## gaseous ZrCl(OH), name: chloro(hydroxo)zirconium
r2SCAN-D4//ωB97X-D3(BJ) results
remark: not checked against measurements
vertical detachment energy of the anion: 0.90 eV

## SiH₂Cl₂* → SiHCl₂* + H* on the Si-terminated TaSi₂(101̄2) surface
RPBE//rev-vdW-DF2 results
remark: not checked against measurements
energy change of the surface reaction, each species adsorbed on its own: -0.33 eV

## MnCl₂(101̄4), reaction Mn(acac)* + Cl* → Mn vacancy + MnCl(acac)(g) at a top Mn atom (originally bonded to 5 Cl), 1.58 nm² supercell
ωB97M-V//r2SCAN+rVV10 results
remark: not checked against measurements
energy cost of releasing the etch product from the surface into the gas phase: 2.76 eV

## gaseous GaH2(NMe2), name: (dimethylamido)dihydridogallium
PBE0-D3(BJ)//ωB97X-D3(BJ) results
remark: not checked against measurements
adiabatic ionisation energy: 7.76 eV

## bare ruthenium(0001), reaction HfCp2Cl2 → Hf(C5H5)2Cl* + Cl* (HfCp2Cl2 = dichlorobis(cyclopentadienyl)hafnium) at a full inhibitor layer of acetylacetone (enol) (bound by Hacac → C5H7O2* + ½ H2; 2.5 per nm²), A = 1.57 nm², P = 10 Pa
transition-state theory on r2SCAN+rVV10 results
remark: not checked against measurements; from a constrained structure, not a true saddle; the inhibitors move aside, over an unknown barrier; the top may be a constrained point on the way into the layer; with estimated vibrations
log10 of the attempt frequency for reaction from the adsorbed state in s⁻¹ at 250 °C: 11.6
log10 of the rate constant from the adsorbed state in s⁻¹ at 250 °C: 2.8

## N at the Rh(111)/β-Si₃N₄(0001) coincidence interface, solute coverage 1 atom per 1.56 nm², 25:3 coincidence cell, 30° rotation, Si₃N₄ strained 2% and 2%
r2SCAN results
remark: this method missed its lab check; an idealized interface, with no sites tried inside the Si3N4; the host has moments that may be an artifact; may not be fully relaxed
effect of solute on work of separation, per solute atom, Rice-Wang (positive = cohesion-enhancing, negative = embrittling), Rh-side fracture surface carrying the solute: -0.80 eV
Δ(2γ_int), solute on the Rh fracture surface: -0.08 J/m^2

## HfF4(100), ligand transfer F* + Al(CH3)3 → CH3* + AlF(CH3)2, which hands CH3 to a top Hf atom (originally bonded to 6 F), 1.52 nm² cell
rev-vdW-DF2//r2SCAN+rVV10 results
remark: r2SCAN+rVV10 missed its lab check on barriers; a higher saddle may lie on the way
barrier height measured from the adsorbed state: 0.16 eV
TS energy relative to separated reactants: -1.00 eV
transition-state energy relative to the adsorbed products: 0.38 eV
maximum energy climb along the path through desorption, from any state to a later one: 1.58 eV

## pristine Si-terminated (100) surface of CsCl-type OsSi, primitive surface mesh
r2SCAN + Boltzmann transport results
remark: this method missed its lab check on pure metals
diffuse scattering fraction 1 - p (0 for specular scattering): 0.769
dρ/d(1/t) per surface in the thick-film limit: 18.90 μΩ cm nm
fraction of drift momentum lost in electron scattering, 1 - p, before relaxation (0 if specular): 0.813
resistivity size-effect coefficient per surface, Δρ × t, thick-film limit, diffuse limit (p = 0): 24.60 μΩ cm nm

## α-cristobalite SiO2(101) with 4.9 single silanols per nm², etch step (*O)2HfF2 + H2O(g) → (*O)HfF2(OH) + *OH (H2O breaking the Hf-O back bond; once the site has reacted with 1 HF; Hf in place of the reacting Si atom; the site also has a dative bond to *OH), 1.63 nm² cell
transition-state theory on RPBE//r2SCAN+rVV10 results
remark: r2SCAN+rVV10 missed its lab check on barriers
decadic logarithm of the barrier-crossing frequency per vacant site in s⁻¹ from the gas at 1 Torr and 250 °C: -3.0
decadic logarithm of the barrier-crossing frequency per vacant site in s⁻¹ from the gas at 1 Torr and 600 °C: -0.9
base-10 logarithm of the first-order rate constant in s⁻¹ for reaction of the adsorbed reactant at 25 °C: -2.4
base-10 logarithm of the first-order rate constant in s⁻¹ for reaction of the adsorbed reactant at 250 °C: 3.9
base-10 logarithm of the first-order rate constant in s⁻¹ for reaction of the adsorbed reactant at 600 °C: 7.3

## bare tungsten(110), reaction AcOH → C2H3O2* + H* (by C-H scission; AcOH = acetic acid), surface cell area 1.13 nm²
optB88-vdW//r2SCAN+rVV10 results
remark: r2SCAN+rVV10 missed its lab check on barriers; the adsorbed molecule has a nearly broken bond
barrier height measured from the adsorbed state: 0.99 eV

## amorphous In-Zn oxide (In:Zn = 1:3), Zn atom (bonded to 4 O; 2.39 Å from the defect) at interstitial H (charge -1; as a hydroxyl; nearest metals Zn at 2.3 Å, Zn at 2.3 Å, Zn at 2.4 Å, Zn at 2.5 Å and Zn at 2.7 Å)
LAK on r2SCAN geometries results
remark: such values missed their lab check; a learned potential made the glass; it may ionize in a larger cell; metals trap two of the electrons, and in HSE06 such forms are almost never as stable as charge +1; includes a lasting rearrangement of the glass
⁶⁷Zn quadrupole coupling constant (C_Q): 15.2 MHz

## loss of one H atom from adsorbed SiHCl₃ to the Rh(111) surface, leaving SiCl₃* and H*
harmonic transition-state theory on RPBE//rev-vdW-DF2 results
remark: it probably has a faster way to split; no saddle, as the path falls straight to the products; the reactant is unbound in this method, so this means little
log10 of the forward rate coefficient in s⁻¹ at 200 °C: 13.0
log10 of the forward rate coefficient in s⁻¹ at 300 °C: 13.1
log10 of the forward rate coefficient in s⁻¹ at 400 °C: 13.0